Simulation summary

Calculations on a Ta atom (bonded to 5 F, and to O of the surface) of intact adsorbed TaF5 on am-SiO2 with a surface OH concentration of 4.1 per nm² (θ = 0.69 nm⁻²) with r2SCAN+rVV10 (remark: one small patch, and a learned potential made the glass; the surface is metastable, as it has a lower form) yield a shortest Ta–F bond length of 1.84 Å, a longest Ta-F bond distance of 1.92 Å, a tantalum–oxygen bond distance to the surface of 2.20 Å and a height z (z = 0 at the top heavy atom of the adsorbate-free surface) of 2.0 Å.